monoclinic hafnium oxide, lanthanum substitutional on hafnium neighboring a niobium substitutional on hafnium, charge +1, spin 1/2, about C1 symmetry, nucleus: Hf with 7 O at 2.02 to 2.22 Å, 2.22 Å from the atom with the most spin
functional: r2SCAN on HSE06 geometries
spin density integrated over the atom's Voronoi cell: -0.004 electrons

C_Ga substitutional defect near the SiO$_{2}$/GaN interface, polar-face model, 3.7 Å from the SiO$_{2}$/Ga-face GaN(0001) interface (interface 1), on the GaN side
functional: TASK
remark: one site in one model; one charge is only metastable; the same calculation in HSE06 missed its lab check
ε(+2/+1) − E$_{VBM}$, GaN: -0.20 eV

a Si dangling bond (backed by three O) near the interface of SiO2 on Si0.75Ge0.25(110) strained to Si, 4.3 Å into the amorphous SiO2 from interface 2, total charge 0, reaction: Si-H + HCl → Si-Cl + H2
functional: r2SCAN+rVV10 + transition-state theory with a kT/h prefactor
remark: one path at one site in one model; not checked against measurements
log10(k$_{rev}$/s⁻¹) with zero-point energy correction at 125 °C: -19.0
log10(k$_{rev}$/s⁻¹) with zero-point energy correction at 400 °C: -5.7

the aqueous cleavage of the Si-Si bond of SiH(SiH3)F-SiH3 (a cluster model of silicon) by NH2O⁻, 3 further explicit waters, etchant at 1 mol/L, associative path
functional: ωB97M-V/SMD//B3LYP-D4
remark: this method missed its lab check
electronic energy of the product complex relative to the isolated reactants: -196.6 kJ/mol

amorphous In-Ga oxide (In:Ga = 1:5), Ga atom (neighbours O at 1.80, 1.83, 1.86 and 2.05 Å; nearest metal In at 3.02 Å; 2.29 Å from the defect) at an O vacancy (charge +2; the missing O was bonded to 1 In and 2 Ga; nearest metals Ga at 1.7 Å, Ga at 2.3 Å, In at 2.5 Å, Ga at 3.0 Å and Ga at 3.2 Å)
functional: r²SCAN
remark: such values missed their lab check; a learned potential made the glass
⁷¹Ga QCC (C_Q): 28.7 MHz
electric-field-gradient (EFG) asymmetry η: 0.68

H interstitial in amorphous In-Hf-Zn-O (In:Hf:Zn = 3:1:2), N = 145 atoms, sample 4
functional: r2SCAN + transition-state theory
remark: a learned potential made the glass; the activation energy is too high, to judge by measurements on In-Ga-Zn oxides
diffusion activation energy of the defect (charge state +1, 100–400 °C): 1.23 eV
common logarithm of the pre-exponential diffusion constant D₀ in cm² s⁻¹, charge state +1, 100 to 400 °C: -2.5

clean Si(111)-2×2 with adatoms, reaction GeH3CH3(g) → GeH2CH3* + H* (dissociative adsorption; GeH2CH3 goes to the Si rest atom and H to the Si adatom) at an adatom and the nearest rest atom (bare Si and bare Si), 1.54 nm² cell
functional: HSE06-D3(BJ)//r2SCAN+rVV10
remark: r2SCAN+rVV10 missed its lab check on barriers
surface reaction barrier from the adsorbed reactant, E$_{act}$: 0.77 eV
E$_{TS}$ relative to separated reactants: 0.30 eV
activation energy for the back reaction: 2.66 eV
overall activation energy, largest rise from any state to a later one: 0.77 eV

CHCHCHCHCCHCH* → CHCHCCHCCHCH* + H*, Al/Cu-terminated η2-CuAl(001), axes b < c < a
functional: optB88-vdW//rev-vdW-DF2
remark: not checked against measurements
ΔE$_{r}$ (each adsorbed species calculated separately): -0.09 eV

glassy Ga$_{2}$O$_{3}$, 12 O atoms (those within 4 Å of the defect) at an O vacancy holding one H (charge +1; as H on metal; the missing O was bonded to 3 Ga; nearest metals Ga at 1.9 Å, Ga at 2.0 Å, Ga at 2.4 Å, Ga at 2.8 Å and Ga at 3.6 Å)
functional: r²SCAN
remark: not checked against measurements; a learned potential made the glass; without the cell's charged background, about 0.2 eV higher per unit of positive charge
average initial-state O 1s core-level binding energy shift relative to the same atoms in the defect-free structure: 0.24 eV

Si2H6 adsorbed on Si-terminated MnP-type RhSi(011) (axes b < a < c) precovered with 4.4 CH2CHCH2 per nm², surface cell area 1.58 nm²
functional: optB88-vdW//rev-vdW-DF2
remark: the same calculation in rev-vdW-DF2 missed its lab check on clean surfaces; an adsorbed state may be short-lived
chemisorption or physisorption energy (negative if bound): -0.48 eV

a-InGaZnO (In:Ga:Zn = 5:1:6), O atom (bonded to 2 In and 2 Zn at 1.98 to 2.25 Å), defect-free quenched configuration #7
functional: r²SCAN
remark: such values missed their lab check; a learned potential made the glass
C_Q(¹⁷O): -1.40 MHz
electric-field-gradient (EFG) asymmetry η: 0.70

non-crystalline In-Zn oxide of metal composition In:Zn = 1:5, O atom (bonded to 1 In and 3 Zn; 2.57 Å from the defect) at interstitial H (charge +1; as a hydroxyl; nearest metals Zn at 2.4 Å, Zn at 2.6 Å, Zn at 2.6 Å, Zn at 2.8 Å and Zn at 2.9 Å)
functional: r²SCAN
remark: not checked against measurements; a learned potential made the glass; includes a lasting rearrangement of the glass; without the cell's charged background, about 0.2 eV higher per unit of positive charge; with the core hole its sign may differ
O 1s BE shift (initial state only) vs. mean O BE of the defect-free film: 0.03 eV
initial-state O 1s core-level binding energy shift relative to the same atom in the defect-free structure: -0.10 eV

a-InGaZnO$_{4}$ terminated by OH at an areal density of 6.9 nm⁻², band of the O-H stretch of weakly hydrogen-bonded OH bonded to Ga and In (one mode per cell) at the reacting site after the step O-Si(SiCl3)Cl2* + H2O → O-Si(SiCl3)Cl(OH)* + HCl (earlier: Si2Cl6 binds at O-H and loses Cl as HCl; SiCl3 = trichlorosilyl), cell area 1.2 nm²
functional: r2SCAN+rVV10
remark: not checked against measurements; one small patch, and a learned potential made the glass; the product may have lower forms
infrared intensity I$_{⊥}$ (per cell, field perpendicular to the surface plane): 32 km/mol

amorphous In-Ga oxide (In:Ga = 1:1), O atom (bonded to 3 In and 1 Ga; 2.79 Å from the defect) at interstitial H (charge -1; as a hydroxyl; nearest metals Ga at 2.4 Å, In at 2.5 Å, In at 2.6 Å, Ga at 3.1 Å and In at 3.2 Å)
functional: r²SCAN
remark: such values missed their lab check; a learned potential made the glass; metals trap two of the electrons, and in HSE06 such forms are almost never as stable as charge +1; includes a lasting rearrangement of the glass
C_Q(¹⁷O): 2.51 MHz
electric-field-gradient (EFG) asymmetry η: 0.33

InGaZnO$_{4}$:As (R3m, 11.1% substitution on the Zn site, [As] = 1.4×10²¹ cm⁻³), crystal with Ga and Zn in separate layers, neutral periodic doping, lattice not relaxed after doping (undoped r2SCAN), site symmetry 1, without SOC
functional: TASK on r2SCAN geometries
remark: the same calculation in HSE06 missed its lab check; another form is close in energy, and other methods may prefer it
ε$_{F}$ − ε$_{v}$: 3.869 eV
increase in the optical gap ΔE$_{g}$,opt: 1.214 eV
electron conductivity effective mass: 0.501 mₑ
ω$_{p}$ (unscreened): 1.94 eV

carbon (Fd$\bar{3}$m, no. 227), substitutional ruthenium dopant, charge -1, spin 1/2, about C3v symmetry, nucleus: C with 4 C at 1.52 to 1.55 Å, 3.8 Å from the atom with the most spin, mean of 3 alike
functional: PBEsol on HSE06 geometries
A$_{iso}$(¹³C): 48.5 MHz
anisotropic ¹³C HFC A$_{aniso}$ (A∥ = A$_{iso}$ + 2A_aniso): 2.00 MHz
spin density integrated over the atom's Voronoi cell: 0.025 electrons